First-principles data

formula & space group & case & method & remark & result \\
\hline
TiAl2Br8 & C2/c & Hg substituting for Al, 1 in 8 & DFT (r2SCAN) & - & net spin moment of the cell 7 μB; largest spin moment on one atom 1.673 μB \\
CaCl6Mn & - & neutral antisite Mn on the Cl sublattice (Mn_Cl) in a sheet, 32-atom supercell & WC & doubtful: a label or description may not fit the structure that was computed & net spin moment of the cell 20 μB; largest spin moment on one atom 4.280 μB \\
CsMgTlCl6 & P312 & S substituting for Cl, 1 in 18 & r2SCAN+D3(BJ)-ATM & - & net spin moment of the cell 1 μB; largest spin moment on one atom 0.728 μB \\
zircon-type ScAsO$_{4}$ & - & Si incorporated on the As sublattice ($\mathrm{Si_{As}}$), x_Si = 25% & r2SCAN+rVV10 & - & net spin moment of the cell 1 μB; largest spin moment on one atom 0.196 μB \\
MnAu$_{4}$Al$_{2}$ & I4/mmm, tetragonal & neutral Al vacancy defect ($\mathrm{v_{Al}}$), supercell size: 28 atoms & hybrid DFT (HSE06) & doubtful & net spin moment of the cell 0.137 μB \\
HfCoAl$_{2}$ & P4/mmm, tetragonal & Ta incorporated on the Hf sublattice ($\mathrm{Ta_{Hf}}$), substituted fraction x = 1/8 & DFT (PBEsol) & doubtful & net spin moment of the cell 2.34 μB \\
Ca2OsInO6 & P21/c & Ga substituting for In, 1 in 4 & r2SCAN+D3(BJ)-ATM & not the ground state & net spin moment of the cell 12 μB; largest spin moment on one atom 1.608 μB \\
SrO2 & Cmcm & Ce substituting for Sr, 1 in 12 & MS-PBEl & - & net spin moment of the cell 2 μB; largest spin moment on one atom 0.561 μB \\
Cu2HgI4 & P-42m & Ga substituting for Hg, 1 in 4 & DFT-LDA & doubtful & net spin moment of the cell 0.472 μB; largest spin moment on one atom 0.127 μB \\
Mn3O4 & I41/a & neutral Mn vacancy (site 2 of 2), 28-atom cell & LDA+U & - & net spin moment of the cell 5.002 μB; largest spin moment on one atom 4.510 μB \\
CsLi2Sb & Pmmn & Sn substituting for Sb, 1 in 8 & HISS & - & net spin moment of the cell 1 μB \\
anticotunnite Li$_{2}$O & - & Cr incorporated on the Li sublattice ($\mathrm{Cr_{Li}}$) (3-fold site), substituted fraction x = 1/32 & TASK & - & net spin moment of the cell 5 μB; largest spin moment on one atom 4.506 μB \\
CdAl2SnO6 & R3 & Tl substituting for Cd, 1 in 7 & DFT (r2SCAN) & doubtful: the moment doesn't fit the electron count, so bands are partly filled on this k-mesh & net spin moment of the cell 0.750 μB; largest spin moment on one atom 0.185 μB \\
LiNbO3-type ZnTiO3 & R3c & Ta substituting for Ti, 1 in 14 & optB88-vdW & - & net spin moment of the cell 0.999 μB; largest spin moment on one atom 0.131 μB \\
Cs$_{2}$TaOCl$_{5}$ & I4mm, tetragonal & neutral interstitial Cs ($\mathrm{Cs_{i}}$), supercell size: 36 atoms & DFT (PBEsol) & doubtful & net spin moment of the cell 0.500 μB; largest spin moment on one atom 0.123 μB \\
RaFeTeO6 & P312 & neutral F interstitial, 27-atom cell & r2SCAN+rVV10 & - & net spin moment of the cell 7 μB; largest spin moment on one atom 1.999 μB \\